DFT results

* In14O15 (No. 8): r²SCAN density 5.89 g/cm3, cohesive energy of the solid 4.18 eV atom⁻¹
* GeSi2O6 (No. 5): r²SCAN density 3.21 g/cm3, formation energy with respect to competing phases 23 meV atom⁻¹, cohesive energy of the solid 5.96 eV atom⁻¹
* TaO(AsO4) (No. 85): r²SCAN density 6.43 g/cm3, formation energy with respect to competing phases 15 meV atom⁻¹, cohesive energy of the solid 5.79 eV atom⁻¹
* cubic perovskite strontium lithium hydride: r2SCAN+rVV10 density 3.00 g/cm3, formation energy with respect to competing phases -27 meV atom⁻¹, cohesive energy of the solid 2.75 eV atom⁻¹ [measured: density = 2.877 g/cm³ (perovskite, X-ray powder diffraction)]
* Li2La2Pr4Ga (No. 139): GGA-PBEsol density 5.88 g/cm3, formation energy with respect to competing phases 56 meV atom⁻¹, density of states at the Fermi energy 1.06 per eV per atom
* Y6BeI12 (No. 148): GGA-PBEsol density 4.91 g/cm3, formation energy with respect to competing phases 52 meV atom⁻¹
* Mo3N2 (P63/mmc): r²SCAN density 9.38 g/cm3, cohesive energy of the solid 5.73 eV atom⁻¹, density of states at the Fermi energy 0.481 per eV per atom
* strontium dithionate (No. 148): r²SCAN density 3.40 g/cm3, formation energy with respect to competing phases 154 meV atom⁻¹, cohesive energy of the solid 4.57 eV atom⁻¹
* HfTa2Sb (No. 131): r²SCAN density 14.35 g/cm3, formation energy with respect to competing phases 165 meV atom⁻¹, cohesive energy of the solid 6.35 eV atom⁻¹, density of states at the Fermi energy 0.96 per eV per atom
* NaAlTe2 (No. 15): r²SCAN density 3.85 g/cm3, formation energy with respect to competing phases 12 meV atom⁻¹, cohesive energy of the solid 3.13 eV atom⁻¹
* antimony(V) sulfide (No. 4): r2SCAN+rVV10 density 3.53 g/cm3, formation energy with respect to competing phases 74 meV atom⁻¹, cohesive energy of the solid 3.15 eV atom⁻¹ [measured: Sb2S5 (amorphous): density = 4.12 g/cm³]
* Tl2W3Te7I6 (No. 157): r2SCAN+rVV10 density 6.17 g/cm3, formation energy with respect to competing phases 104 meV atom⁻¹, cohesive energy of the solid 3.29 eV atom⁻¹
* Bi2FeGaO6 (No. 7): r2SCAN+U density 8.60 g/cm3, formation energy with respect to competing phases 31 meV atom⁻¹
* InAl2Sb3 (P3m1): r2SCAN+rVV10 density 4.78 g/cm3, formation energy with respect to competing phases 14 meV atom⁻¹, cohesive energy of the solid 3.30 eV atom⁻¹
* TaVCS2 (Pnma): r²SCAN density 6.58 g/cm3, formation energy with respect to competing phases 127 meV atom⁻¹, cohesive energy of the solid 6.18 eV atom⁻¹, density of states at the Fermi energy 0.25 per eV per atom
* LiC (No. 63): r²SCAN density 1.90 g/cm3, formation energy with respect to competing phases 158 meV atom⁻¹, cohesive energy of the solid 4.53 eV atom⁻¹, density of states at the Fermi energy 0.17 per eV per atom [measured: LiC (orthorhombic, Immm): density = 1.3 g/cm³]